DFT results

Compound & Symmetry & Case & Theory & Remark & Result \\
\hline
CuCoY$_2$ & P4/mmm & - & DFT-HSE06 & not the ground state; doubtful & volume 21.1 Å³ per atom \\
PdRb$_2$S$_2$ & Cmc2$_1$ & - & vdW-DF3-opt1 & doubtful: it includes the strain energy of another functional's geometry & formation energy -1.02 eV per atom \\
Ga$_3$Ir$_3$NbTa$_2$ & Amm2 & on the lattice of Ta2NbIr3Al3 & DFT-r2SCAN & - & mean distance to the nearest neighbour 2.664 Å; mean distance from the Ga site to its 12 nearest neighbours 2.818 Å \\
Cs3AuGe4 & Pmmn & -1.2% biaxial strain in the (001) plane & DFT-r2SCAN & - & hole mass (harmonic mean over directions) 0.467 m_e; energy relative to the unstrained cell 1.615 meV/atom; mean in-plane stress, positive in tension -0.451 GPa \\